L10 FeNi(110) surface, 5.2 Å thick layer
functional: PBEsol
remark: doubtful
spin polarisation of the electronic states near the Fermi level: -59.57 %

Pt<sub>2</sub>Rh, (0001) slab, ≈14-Å-thick layer, film plane {111} in the underlying cubic frame, outermost Pt exchanged for Ni
functional: PBE
spin polarisation of the electronic states near the Fermi level: -24.57 %

cubic GaMn<sub>3</sub>(110) surface in Fm-3m, #225, 4.0 Å thick layer
functional: LDA
remark: not the ground state; doubtful
spin polarisation of the electronic states near the Fermi level: 6.42 %
max. atomic spin moment m<sub>s</sub>: 1.823 Bohr magnetons

MnS2 in Pa-3
functional: PBE
spin polarisation of the electronic states near the Fermi level: -94.71 %
max. atomic spin moment m<sub>s</sub>: 1.101 Bohr magnetons
expt.: MnS2 (pyrite, Pa-3): ordered moment 5 μB (for Mn)

L10 NiPt in P4/mmm, (110) surface, 5.8 Å film
functional: PBE
spin polarisation of the electronic states near the Fermi level: -44.69 %
max. atomic spin moment m<sub>s</sub>: 0.860 Bohr magnetons

AgMgTiTl, (110) slab, about 10 Å thick, with lead in place of the outermost thallium
functional: PBE
spin polarisation of the electronic states near the Fermi level: -5.10 %
max. atomic spin moment m<sub>s</sub>: 0.733 Bohr magnetons

Ba<sub>2</sub>CaIrO<sub>6</sub> in Fm-3m, #225, Sb dopant on an Ir site, 1/4 substitution
functional: PBE
remark: not the ground state
spin polarisation of the electronic states near the Fermi level: 30.10 %

Au<sub>5</sub>CuNi<sub>6</sub> in Pmm2, #25
functional: LDA
remark: doubtful
spin polarisation of the electronic states near the Fermi level: -25.06 %

Co<sub>2</sub>Sb in P4/nmm, #129, neutral Sb antisite on the Co site (12-fold site), cell size N<sub>atoms</sub> = 24
functional: PBEsol
remark: doubtful
spin polarisation of the electronic states near the Fermi level: -28.25 %
total spin magnetic moment of the cell: 6.838 Bohr magnetons

As<sub>2</sub>CaCo<sub>2</sub> in I4/mmm, #139, Ge dopant on an As site, 10% Ge doping
functional: PBEsol
remark: doubtful: the average over energy may be far from the value at the Fermi level itself, and can even change the other way
spin polarisation of the electronic states near the Fermi level: 8.51 %

Br<sub>2</sub>Cr<sub>2</sub>ISb in Pmm2, #25, free-standing 2D crystal, layer count 1
functional: r2SCAN
spin polarisation of the electronic states near the Fermi level: 85.78 %
max. atomic spin moment m<sub>s</sub>: 3.682 Bohr magnetons

half-Heusler AsMnNi(110) surface, 10.0 Å thick layer
functional: PBE
remark: doubtful: the average over energy may be far from the value at the Fermi level itself, and can even change the other way
spin polarisation of the electronic states near the Fermi level: 69.46 %